DFT (r2SCAN) run on N vacancy close to the interface between SiO₂ and the underlying Si₃N₄, 1.1 Å into a-Si₃N₄ from interface 2, 3 Si neighbors (EF = E_VBM of a-Si₃N₄, μ set by N₂ molecules) (remark: one site in one model; the defect moves or rebonds away from this site; not checked against measurements) finished: defect formation energy in charge state +1 = 1.64 eV, defect formation energy in charge state 0 = 3.26 eV, defect formation energy in charge state -1 = 5.40 eV
DFT (r2SCAN) run on interstitial chlorine in low-density amorphous InGaZnO₄ (4.75 g/cm³), EF = E_CBM, with respect to ½Cl₂, site geometry at charge -1: chloride ion, d(Cl–In) = 2.60 Å, d(Cl–Ga) = 2.67 Å (remark: a learned potential made the glass; not checked against measurements; one site in one model; includes a lasting rearrangement of the glass) finished: formation energy in charge state -1 = -1.54 eV
rev-vdW-DF2 run on CH₂CC/ScSi(010) (Sc/Si-terminated, axis convention c < a < b) (remark: this method missed its lab check) finished: formation energy referenced to gas-phase CH₄ and H₂ = 3.66 eV
r2SCAN+rVV10//rev-vdW-DF2 run on AlCl2 adsorbed on Mo(111) (remark: the same calculation in rev-vdW-DF2 missed its lab check) finished: formation energy referenced to solid Al and gas-phase HCl and H₂ = -5.36 eV
r2SCAN+rVV10//rev-vdW-DF2 run on Ir(cyclo[CCH2CH2CHCHCH2CH2CH])(EtCp) adsorbed on Ir(111) (remark: the same calculation in rev-vdW-DF2 missed its lab check) finished: formation energy referenced to solid Ir and gas-phase CH₄ and H₂ = 13.24 eV
optB88-vdW//rev-vdW-DF2 run on SiH3 adsorbed on Si-terminated TaSi2(10-12) (remark: the same calculation in rev-vdW-DF2 missed its lab check) finished: formation energy referenced to gas-phase SiH₄ and H₂ = -0.83 eV
DD-PBE0 run on O interstitial in amorphous Ga₂O₃, at a site where it rests at charge 0 as a peroxide ion, with O bonded to Ga at 1.93 Å, Ga at 1.95 Å, and O bonded to Ga at 1.93 Å, Fermi level at the conduction band minimum, against ½O2 (remark: a learned potential made the glass; not checked against measurements, and a related check on crystals missed; one site in one model) finished: formation energy in charge state 0 = 1.03 eV, formation energy in charge state -2 = -2.50 eV
r2SCAN+rVV10//rev-vdW-DF2 run on Mo₂N(001) slab (β phase, Mo/N termination) with Mo(NH₃)(PF₃) adsorbed (remark: the same calculation in rev-vdW-DF2 missed its lab check; some starts fell apart, so it may be short-lived) finished: ΔE_form, energy zero set by solid Mo and HF, PH₃, NH₃ and H₂ gases = -2.42 eV